Computed values

Within HSE, the point defect P_Cd^0 in triclinic CdBaP2O7 (P-1) (44-atom simulation cell) is found to have a computed maximum bandgap in the neighbourhood of the Fermi energy of 2.961 eV, a computed HOMO-LUMO energy gap ΔEHL of 2.961 eV, a net spin magnetization integrated over the cell of 1 μB and a maximum local spin moment of 0.258 μB.